When Fe_{Pd}⁰ (site 2 of 4) in NbFe₂Pd₉ (P4/mmm, No. 123) (48-atom supercell, referenced to the pure elements) is calculated with PBEsol (remark: not the ground state), the ΔE_f is 0.30 eV. When Hf4Ti8Bi3Sb (Cm) is calculated with r2SCAN, the N(E) within ~0.4 eV of E_F is 0.743 states/eV per atom and the energy of mixing ΔE_mix (reference states: HfTi₂Sb and HfTi₂Bi, both in space group Cmcm) is 1.913 meV atom⁻¹. When Cu3Al4 (R-3m) is calculated with HSE06, the enthalpy of formation is -0.10 eV atom⁻¹. We ran PBEsol on the MgAu₂AgAl₂ (10-10) surface (P-3m1, No. 164) (t_film = 7.8 Å) and found that its N(E) within ~0.2 eV of E_F is 0.268 states/eV per atom. We ran PBEsol on a neutral Ni vacancy (site 1 of 3) in La2Ni4GeSi3 (P-4m2) (30-atom cell) and found that its N(E) within ~0.4 eV of E_F is 0.613 states/eV per atom. We ran v2-sregTM on the Co₃Ga₄ (0001) surface (R-3m, No. 166) (t_film = 19.2 Å) and found that its N(E) within ~0.2 eV of E_F is 0.695 states/eV per atom. We ran r2SCAN on VWCr₂ (Fm-3m, No. 225) and found that its a-axis lattice constant is 5.915 angstrom. We ran HISS on the (101) surface of Mg4GaSn (P4/mmm) (3.8 Å film) (remark: doubtful: it includes the strain energy of another functional's geometry) and found that its E_surf is 0.60 J/m2. When Sc₇RuN₈ (Fmmm, No. 69) (near configuration) is calculated with MACE-MPA-0 (machine-learned potential), the energy of the pair relative to the two isolated defects is 0.119 eV. When the Ge₃Si (010) surface (Pmm2, No. 25) (H-capped slab of thickness 13.0 Å) is calculated with HSE12s, the calculated direct gap E_g,dir is 1.061 eV. We ran optPBE-vdW on a (10-10)-oriented film of La₃Bi₂Se (film thickness ~12 Å, plane indexed on the ordered lattice, Sb replacing the outermost Bi atoms) and found that its N(E) within ~0.2 eV of E_F is 0.804 states/eV per atom. When Ir_{In}⁰ in IrZnIn₂ (P6₃/mmc, No. 194) (supercell of 32 atoms) is calculated with r2SCAN, the average nearest-neighbor outward relaxation at the defect site is -0.102 angstrom and the largest displacement of a host atom is 0.362 angstrom. We ran r2SCAN on Pd_{Cu} in stannite Cu₂CdSiTe₄ (1 in every 8 substituted) and found that its substitution energy E_sub is 0.38 eV. We ran PBEsol on Sr₂CuSi (R3m, No. 160) and found that its V/N is 30.3 Å^3/atom. We ran TM on the MgYRh (001) surface (Pnma, No. 62) (t_film = 12.7 Å) and found that its work function φ is 3.21 eV. We ran r2SCAN+SOC on Bi_{Sc} (15-fold site) in Sc₅Si₃ (P6₃/mcm, No. 193) (1 in every 20 substituted) and found that its N(E) within ~0.4 eV of E_F is 0.607 states/eV per atom. We ran r2SCAN+D3(BJ)+SOC on v_{Si}⁰ in Lu₅Si₃ (P6₃/mcm, No. 193) (supercell of 32 atoms) and found that its N(E) within ~0.4 eV of E_F is 0.544 states/eV per atom. When Zn_{Pt} (site 4 of 4) in Pt₉CuSn₂ (P4/mmm, No. 123) (1 in every 18 substituted) is calculated with HSEsol, the N(E) within ~0.4 eV of E_F is 0.420 states/eV per atom. When the LuPtSn (10-10) surface (P-62m, No. 189) (t_film = 19.1 Å) is calculated with PET-OMat-S (machine-learned potential), the E_surf is 1.17 J/m2. When v_{Ni}⁰ in Y₅Ni₂As (Fmmm, No. 69) (32-atom supercell, referenced to the pure elements) is calculated with PBEsol, the ΔE_f is 1.55 eV. We ran r2SCAN on ZnHgPb₈Se₈Te₂ (Amm2, No. 38) and found that its calculated band gap E_g is 0.00 eV. When A15 V₃As is calculated with PBEsol, the V/N is 12.9 Å^3/atom. When LaIrSb (P-62m) is calculated with PBEsol, the a-axis lattice constant is 7.473 angstrom, the cell parameter along the c axis is 4.177 angstrom, the calculated density is 11.17 g/cm^3, the mean distance to the closest neighbouring atom is 2.897 angstrom and the separation of the closest pair of atoms is 2.812 angstrom. We ran r2SCAN on the RhAg₂F₈ (100) surface (C2/m, No. 12) (t_film = 9.6 Å) (remark: doubtful: the cells may be in different spin or electronic states, so their differences needn't come from the stated change) and found that its N(E) within ~0.2 eV of E_F is 0.440 states/eV per atom and its degree of spin polarisation around E_F is -62.98 %. When Hf₂MnIr (Fm-3m, No. 225) is calculated with LDA, the N(E) within ~0.4 eV of E_F is 0.404 states/eV per atom. We ran LDA on the Mo₅Pt₄ (110) surface (I4/mmm, No. 139) (t_film = 17.7 Å) and found that its work function φ is 4.53 eV. When Y substituting for Sc in ScTiCo2 (P4/mmm) (1 in 8) is calculated with PBEsol, the N(E) within ~0.4 eV of E_F is 0.816 states/eV per atom, the degree of spin polarisation around E_F is 7.51 %, the net spin magnetisation per cell is 6.76 μB and the largest on-site spin moment is 0.571 μB. When Sc₃RuCoGa₄ (P3, No. 143) is calculated with HSE06, the N(E) within ~0.4 eV of E_F is 0.395 states/eV per atom. We ran r2SCAN on the Mo₂CrRuN₄ (10-10) surface (P-3m1, No. 164) (t_film = 4.9 Å) and found that its work function φ is 4.83 eV. We ran HSE06 on the V₂SiN₂S₂ (11-20) surface (P-6m2, No. 187) (t_film = 6.0 Å) (remark: doubtful) and found that its E_vac − E_VBM is 6.05 eV. When Ti substituting for Hf in Hf2TaPt9 (P4/mmm) (1 in 4) is calculated with r2SCAN, the N(E) within ~0.4 eV of E_F is 0.560 states/eV per atom, the degree of spin polarisation around E_F is 19.74 % and the largest on-site spin moment is 0.734 μB. When Li_{Mg} (site 1 of 2) in Mg₂CoWO₆ (R3, No. 146) (1 in every 8 substituted) is calculated with r2SCAN, the net spin magnetisation per cell is 13 μB.